At the HSE level, triclinic Sc4Zr3O12 (scandium zirconate) in P-1, triclinic shows a computed Eg of 5.77 eV.
At the r²SCAN level, tetragonal MoO4Sn in I41/a, tetragonal shows a computed Eg of 1.79 eV.
According to r²SCAN, orthorhombic MgO4Zn3 in Pmn21, orthorhombic has a volume per atom of 11.8 Å^3/atom.
According to HSE, BaZrTeO6 in P312 has a computed Eg of 4.37 eV.
At the r²SCAN level, tetragonal GaGe3O4Sc4 (1 1 1) in P-42m, tetragonal shows a surface energy per unit area of 0.92 J m⁻².
At the an index that was given by hand level, Pb2LaCu3O7 in Pmmm (gap: HSE06) (remark: with an index that was given by hand) shows a mask's best-focus shift between two pitches of 13.0 nm, a thickness for OD 3 at 193 nm of 71 nm, a contrast of the reticle's dense line/space pattern of 99.6 %, a refractive index n of the film at 193 nm of 2.96 and an imaginary part of the film's refractive index at 193 nm of 1.43.
At the Boltzmann equation in PET-OMAD, on a structure that the potential relaxed and DFT didn't level, Cs2AgVTe4 in Fddd (temperature: 300) shows a fractional contribution of the wave-like channel to κph at room temperature from the BTE using a machine-learning potential (MLP) of 36.00 %, a relative contribution of four-phonon processes to the scattering of heat-carrying modes at room temperature, from the Boltzmann transport equation with a machine-learned potential of 22.0 %, a phonon mean-free-path at a normalised accumulated thermal conductivity of 0.5 at room temperature (Peierls–Boltzmann equation, ML interatomic potential) of 3.2 nm, a lattice thermal conductivity κa at room temperature (Boltzmann transport, ML potential) of 0.36 W/(m·K), a lattice thermal conductivity along the b axis at room temperature from the Boltzmann transport equation with a machine-learning potential of 0.20 W/(m·K) and a c-axis phonon thermal conductivity κph at room temperature (Boltzmann transport equation, MLFF) of 0.17 W/(m·K).
At the HSE level, triclinic BeHfO5Si in P1, triclinic shows a computed Eg of 6.48 eV.
At the r²SCAN level, monoclinic AgAuO5Zn3 (1 0 0) in Cm, monoclinic (remark: may be polar) shows a surface energy per unit area of 0.90 J m⁻².
According to r2SCAN+rVV10, cubic HfNbRe2 in Fm-3m, cubic has a volume per atom of 16.6 Å^3/atom.
At the r²SCAN level, rhombohedral C4MoSc2V (0001) in R-3m, rhombohedral shows a surface energy per unit area of 2.60 J m⁻².
At the Kwant, on bands from HSE06 with spin-orbit coupling level, monoclinic As8Be2Ga3InSn2 in P2, monoclinic (remark: for an indirect gap, without phonons) shows a forward-bias peak tunneling current of 2.7 log₁₀ of A/cm², a zero-bias tunnelling resistance-area product R0A of -4.4 log₁₀ of Ω cm² and a J_tunnel at 0.3 V reverse bias of 4.8 log₁₀ of A/cm².
At the r²SCAN level, monoclinic Cd2MgSb4Zn in Pc, monoclinic shows a shear modulus μ of 23 GPa and a modulus of elasticity of 60 GPa.
According to r²SCAN, orthorhombic BNZr2 in Cmcm, orthorhombic has a r2SCAN square-wire resistivity ρ (w = 8 nm, T = 300 K, any SOC correction included) of 41.4 μΩ·cm, an electron Drude lifetime τD at room temperature from r2SCAN, with spin–orbit correction if any of 10.7 fs, a Ziman resistivity ρe-ph at T = 77 K (r²SCAN plus SOC correction, if any) of 2.76 μΩ·cm, a bare plasma frequency from the r2SCAN functional, after any correction for spin-orbit effects of 3.79 eV, a temperature coefficient of the phonon-limited resistivity at room temperature (r2SCAN, with any spin-orbit correction) of 0.440 % per K and a maximum-to-minimum directional resistivity ratio from r2SCAN with any spin-orbit coupling correction of 1.46.
According to r²SCAN, hexagonal delafossite copper scandium oxide has a direction-averaged CLTE at room temperature (full QHA with r2SCAN) of 3.9 ppm/K, an absolute ratio of negative- to positive-Grüneisen mode contributions to thermal expansion at room temperature, calculated with r²SCAN of 32 % and a r2SCAN-calculated κph/CLTE at room temperature of 6.42 MW/m.
At the strained cells' stresses (r2SCAN+rVV10) level, monoclinic BiSb3Te6 in C2/m, monoclinic shows a P-wave modulus (AMSET input) of 55 GPa.
At the r2SCAN+rVV10 level, AlB2-type BaGa2 (0001) in P6/mmm, hexagonal shows a surface energy per unit area of 0.98 J m⁻².
At the rev-vdW-DF2 level, GaSbSeS2 in Cmc21 shows a volume per atom of 25.2 Å^3/atom.
At the r²SCAN level, Heusler PbPd2Yb (remark: the magnetic order is undecided) shows a maximum magnetic moment on an individual atom of 0.38 μB, a saturation magnetic polarisation Js of 0.00 T and a modulus of the electron spin polarization P(EF) of 0.00 %.
According to HSE, MgIn2GeP4 in I-4 has an enthalpy of formation of -0.34 eV per atom.
According to G₀W₀@r2SCAN, cubic CdIn5O8 in F-43m, cubic has a quasiparticle band narrowing at the Fermi energy (G₀W₀ on top of r²SCAN) of -6 %, a width of the occupied bands in r²SCAN-based single-shot GW of 2.69 eV and a G0W0 quasiparticle weight at the Fermi level (r2SCAN starting point) of 0.65.
According to r²SCAN, cubic PdO2 (palladium dioxide) in Fd-3m, cubic has a net spin moment of 0.00 μ_B/atom.
According to the Bethe-Salpeter equation (on r2SCAN's bands), orthorhombic F6Li3Tl in Pna21, orthorhombic (gap: G0W0) has a BSE binding energy of the lowest singlet exciton of 1.848 eV, an E(first bright exciton) − E(S1) of 0.000 meV, an energy of the first non-dark singlet exciton relative to the lowest singlet of 0.000 meV, a total oscillator strength of the lowest bright exciton of 0.13 per nm³, a first bright exciton's oscillator strength in its most strongly absorbed polarisation of 0.4 per nm³ and an energy of the lowest singlet exciton relative to the lowest triplet of 804.6 meV.
According to vdW-DF3-opt2, orthorhombic Ge3La2Se5Te5 in Pmn21, orthorhombic has a net spin moment of 0.00 μ_B/atom.
According to r²SCAN, orthorhombic BrFSn in Pnma, orthorhombic has an enthalpy of formation of -1.62 eV per atom.
According to r²SCAN, Chevrel-phase HgMo6S8 has a r2SCAN superconducting gap anisotropy on the Fermi surface of 25 %, a clean-limit coherence length (r2SCAN) of 4 nm, a defect-free London length λL with the r2SCAN functional of 196 nm, a λ⟨ω²⟩ (r2SCAN) of 483 meV² and an ω_log (r2SCAN) of 10.4 meV.
According to r²SCAN, Zr7MnCo12ZnInSn6 in Imm2 has a volume per atom of 16.3 Å^3/atom.
At the r²SCAN level, orthorhombic ZnGeN2 (zinc germanium nitride) in Pmc21, orthorhombic shows a crystal density of 6.09 g/cc, an energy relative to competing phases of 27 meV per atom and an E_coh of 4.04 eV per atom.
At the r²SCAN level, monoclinic LiBO2 (lithium metaborate) in P21, monoclinic shows a crystal density of 2.20 g/cc, an energy relative to competing phases of 21 meV per atom and an E_coh of 5.90 eV per atom. As measured, LiBO2 (P21/c) has a density of 2.18 g/cm³.
At the r²SCAN level, tetragonal Cu3Nb4ScZr in P4/nmm, tetragonal shows a volume per atom of 16.8 Å^3/atom.
At the r²SCAN level, orthorhombic Cd7Ga3S7Sb3 in Pmm2, orthorhombic shows a net spin moment of 0.00 μ_B/atom.
At the r2SCAN+DMFT at 600 K with a fixed double counting level, LaMn in Pm-3m (double counting: fixed, bands: r2scan, kelvin: 600, wavelength: 5000) shows a PM-phase bandgap Eg in the DMFT calculation of optical spectra of 0.0 eV, a R(5000 nm) from DMFT of 82 %, an absorption coefficient at a wavelength of 5000 nm from dynamical mean-field theory of 24.6 per μm, a ∫σ_DMFT(ω)dω/∫σ_band(ω)dω for ħω below 0.5 eV of 57 %, an α_sol (flat surface, DMFT) of 40 % and a T_vis of a 10 nm metal film from DMFT of 31 %.